- a-InGaO (In:Ga = 1:5), O atom (bonded to 1 In and 2 Ga; 3.77 Å from the defect) at interstitial H (charge -1; as a hydroxyl; nearest metals Ga at 2.4 Å, Ga at 2.7 Å, In at 2.7 Å, Ga at 2.8 Å and In at 3.2 Å): HSE06 on r2SCAN geometries (remark: such values missed their lab check; a learned potential made the glass; it may ionize in a larger cell; metals trap two of the electrons, and in HSE06 such forms are almost never as stable as charge +1) quadrupole coupling C_Q of ¹⁷O 4.00 MHz
- a-Ga2O3, Ga atom (bonded to 4 O; 3.46 Å from the defect) at an O vacancy with one H 3.0 Å away (charge -1; as H on metal; the missing O was bonded to 3 Ga; the metals nearest to the vacant site are Ga at 1.5 Å, Ga at 1.8 Å, Ga at 2.3 Å, Ga at 3.2 Å and Ga at 3.5 Å): LAK on r2SCAN geometries (remark: such values missed their lab check; a learned potential made the glass; metals trap two of the electrons) quadrupole coupling C_Q of ⁷¹Ga 19.7 MHz
- the reaction Sc(N(CH3)2)3* → Sc(N(CH3)2)2* + N(CH3)2* on Al/Sc-terminated Al3Sc(111) precovered with 5.4 C2H5 per nm², 2.03 nm² cell: harmonic transition-state theory on rev-vdW-DF2 (remark: this method missed its lab check on clean surfaces' barriers; the layer rearranges into a higher form than its reference, and a lower one may exist; may be too fast, as any rise to the separated fragments isn't counted) log10 of the forward rate constant in s⁻¹ (200 °C) -10.9, log10 of the forward rate constant in s⁻¹ (300 °C) -7.3, log10 of the forward rate constant in s⁻¹ (400 °C) -4.7, log10 of the reaction probability per collision from the gas (300 °C, if the layer doesn't block it) -17.0
- a-GaZnO (Ga:Zn = 2:1), Ga atom (with a share of the trapped electrons; neighbours O at 1.83, 1.89 and 1.90 Å; nearest metal Ga at 2.47 Å; 1.27 Å from the defect) at an O vacancy with one H 3.5 Å away (charge -1; as H on metal; the missing O was bonded to 2 Ga and 1 Zn; the metals nearest to the vacant site are Ga at 1.3 Å, Ga at 1.8 Å, Zn at 2.1 Å, Ga at 3.2 Å and Ga at 3.5 Å): r2SCAN ΔSCF (remark: not checked against measurements; a learned potential made the glass; metals trap two of the electrons; without the cell's charged background, about 0.2 eV higher per unit of positive charge) core-level Ga 2p binding-energy shift (relative to its element's mean in the defect-free film) -0.93 eV
- amorphous SiO2 between Pt(111) electrodes, Si atom (bonded to 4 O at 1.61 to 1.62 Å; 4.3 Å into the amorphous SiO2 from the electrode's outer plane) in a stack: r2SCAN ΔSCF (remark: atoms' shifts narrowly missed their lab check; one small model of the interface; the stack has a lower, rebuilt form; the oxide's binding energies are probably too high) core-level Si 2p binding energy (from the Fermi level, calibrated to one measured line) 103.02 eV
- the gas-phase ion-pair formation e⁻ + CrCp(CO)2(NO) → CrCp(CO)(NO)⁻ + CO⁺ + e⁻: r2SCAN-D4//ωB97X-D3(BJ) (remark: not checked against measurements; the double hybrid and the other functionals disagree) thermochemical threshold energy at 0 K 14.46 eV
- aqueous cleavage of the Si-O bond of Si(OH)3-OC(O)CH3 (a cluster model of deposited SiO2) by F⁻, 1 M etchant, 3 more waters treated explicitly, associative channel: LC-ωPBE-D3(BJ)/SMD//B3LYP-D4 (remark: this method missed its lab check; the change with temperature is unreliable) log10 of the Eyring rate per bond in s⁻¹ (80 °C, 1 mol/L of etchant) 5.8
- clean ZrN(100) surface with an adsorbed Nb_4 cluster, most stable cluster geometry obtained, surface reaction not included: RPBE (remark: the same calculation in r2SCAN+rVV10 missed its lab check) binding energy per atom against isolated adatoms (positive if bound) 1.58 eV, energy to detach one atom as an isolated adatom 3.00 eV, energy per atom relative to the bulk metal 1.39 eV, binding energy per atom against free atoms (positive if bound) 5.00 eV, energy to split into adsorbed clusters of 2 and 2 atoms 2.20 eV
- ordered In0.25Al0.75As (P-43m, #215), Mg in an interstitial position, ordered alloy, under the most favorable growth conditions for the defect, Δμ_Mg = -0.8 eV relative to the elemental phase: r2SCAN with HSE06 band edges (remark: a lower state may be missing; not checked against measurements) formation energy with Fermi level at valence band top (charge +2) -0.19 eV, formation energy with Fermi level at valence band top (charge +1) 1.75 eV, formation energy with Fermi level in mid gap 1.96 eV
- SiHCl2 adsorbed on the CH2CHCH2-precovered (1.7 nm⁻²), Ni/Si-terminated NiSi(111) surface, slab area 1.16 × 10⁻¹⁴ cm² per cell: rev-vdW-DF2 shortest bond from adsorbate Si to surface Si 2.36 Å, Cl-Si bond length within the adsorbate 2.09 Å, Si-H bond length within the adsorbate 1.49 Å
- HfAl2O5 (amorphous), one N2 molecule: r2SCAN+rVV10 (remark: not checked against measurements; a learned potential made the glass; for the intact gas, which may also react with the glass; in some cells the gas is partly an ion, which semilocal DFT favours, or one of the path's saddles is unconfirmed, so the barrier may be too low, or a lower path may be missing, or the gas reacts beyond the saddle) barrier to permeation (highest point of the easiest path through the glass, relative to the free gas, median over 5 cells) 4.63 eV, barrier to permeation with zero-point energy (highest point of the easiest path through the glass, relative to the free gas, median over 5 cells) 4.71 eV
- Ru diffusion along the fcc Cu Σ3[1-10](112) STGB: DFT-r2SCAN (remark: this method missed its lab check) energy of the substitutional Ru above the most stable state of Ru there 0.00 eV, energy of the pair of substitutional Ru and a vacancy on Cu sites above the most stable state of Ru there 0.75 eV, energy of the Ru interstitial or interstitialcy above the most stable state of Ru there 1.23 eV
- IrCl(CO)3 + SiF2 → Ir(SiClF2)(CO)3 (insertion, gas phase): r2SCAN-D4//ωB97X-D3(BJ) (remark: the same calculation in ωB97M-V missed its lab check on transition metals' reaction enthalpies) reaction enthalpy at 298 K -232.0 kJ/mol
- cubic yttria, Be diffusing interstitially, path: the lowest for long-range travel, charge +2: DFT-HSE06 (remark: not checked against measurements) migration barrier 2.12 eV
- the reaction Zr(N(CH3)2)3(Cp)* → Zr(CH3NCH2)(N(CH3)2)2(Cp)* + H* on Si-terminated ZrSi2(021) (axes c < a < b): optB88-vdW//rev-vdW-DF2 (remark: the same calculation in rev-vdW-DF2 missed its lab check; no saddle was found on the path) energy of the proposed path's top above the adsorbed reactant 0.89 eV, energy of the proposed path's top relative to the gas-phase reactant -0.61 eV
- amorphous In-Ga oxide (In:Ga = 3:1), O atom (bonded to 4 In; 2.91 Å from the defect) at an O vacancy (charge 0; the missing O was bonded to 3 In and 1 Ga; nearest metals In at 1.5 Å, In at 2.4 Å, Ga at 2.5 Å, In at 2.6 Å and In at 2.8 Å): HSE06 on r2SCAN geometries (remark: such values missed their lab check; a learned potential made the glass; it may ionize in a larger cell; includes a lasting rearrangement of the glass) quadrupole coupling C_Q of ¹⁷O -4.14 MHz
- an extra Sc atom in hydrogenated amorphous silicon nitride (SiN:H) with 20% H, charge +3, Fermi level at mid-gap, mean over cells' lowest sites: DFT-r2SCAN (remark: not checked against measurements; the glass is a bond-switching model) solution energy (against bulk Sc) 0.96 eV, solution energy (against a free Sc atom) -3.05 eV
- alpha-Al2O3 (R-3c), C on Al's site next to Zr on Al's site, charge -1, spin 1/2, about C1 symmetry, nucleus: Al with 6 O at 1.81 to 2.04 Å, 3.13 Å from the atom with the most spin: r2SCAN on HSE06 geometries (remark: this charge is never the stable one) quadrupole coupling eQVzz/h of ²⁷Al 3.63 MHz, net spin on the atom (in its Voronoi cell) 0.007 electrons
- diamond cubic Si (Fd-3m), Au on Si's site next to Ge on Si's site, charge 0, spin 3/2, about C3v symmetry, nucleus: Si with 3 Si at 2.35 Å and 1 Ge at 2.38 Å, 3.96 Å from the atom with the most spin, mean of 3 alike: PBEsol on HSE06 geometries (remark: the ground state is unsure; the isotropic part lacks core polarization) isotropic ²⁹Si hyperfine coupling a -3.27 MHz, axial ²⁹Si hyperfine coupling b (A∥ = a + 2b) -1.43 MHz
- OH/H-terminated Si0.5Ge0.5(100) (OH on Si and H on Ge of each dimer, alternating sides along the row), F atom (in F6Mo; bonded to Mo, and to Si of the surface) of reacted MoF6 (split into F5Mo (on Ge) and F (on Si)), coverage = 0.82/nm2: PBEsol ΔSCF on r2SCAN+rVV10 geometries (remark: its lab check passed, but had no case like this; one random arrangement of the alloy; other products may be lower) core-level F 1s binding energy (from the vacuum level of the adsorbate-free surface, calibrated to one measured line) 690.40 eV
- CH3OH* dissociating to CH3O* + H* on Ru(10-15) at 1.2 chd/nm², 1.69 nm² cell, chd: 1,3-cyclohexadiene: harmonic transition-state theory on rev-vdW-DF2 (remark: this method missed its lab check on clean surfaces' barriers; any barrier to entering the layer is left out) log10 of the reaction probability per collision from the gas (300 °C, if the layer doesn't block it) -0.2
- h-BN (P63/mmc), Mg on B's site, net spin 1 μB at charge 0 and 0 μB at charge -1: DFT-r2SCAN (remark: it has rearranged away from the named sites; such values missed their lab check) emission width at 0 K (electron capture at charge 0) 0.44 eV, emission width at 0 K (hole capture at charge -1) 0.39 eV
- m-hafnia, Ti–Zr defect pair (Ti_Hf–Zr_Hf), charge +1, spin 1/2, about C1 symmetry, nucleus: O with 1 Ti at 1.88 Å and 2 Hf at 2.16 to 2.21 Å, 2.59 Å from the atom with the most spin: PBEsol on HSE06 geometries isotropic ¹⁷O hyperfine coupling a -8.01 MHz, axial ¹⁷O hyperfine coupling b (A∥ = a + 2b) -17.0 MHz, quadrupole coupling eQVzz/h of ¹⁷O -1.70 MHz, net spin on the atom (in its Voronoi cell) 0.111 electrons
- amorphous In-Ga-Zn-O (In:Ga:Zn = 1:1:4), Ga atom (bonded to 4 O; 3.78 Å from the defect) at an O vacancy holding one H (charge +1; as H on metal; the missing O was bonded to 1 In and 2 Zn; nearest metals Zn at 1.7 Å, Zn at 1.7 Å, Zn at 2.8 Å, In at 3.0 Å and In at 3.3 Å): DFT-r2SCAN (remark: such values missed their lab check; a learned potential made the glass; includes a lasting rearrangement of the glass) quadrupole coupling C_Q of ⁷¹Ga 16.8 MHz, field-gradient asymmetry η 0.47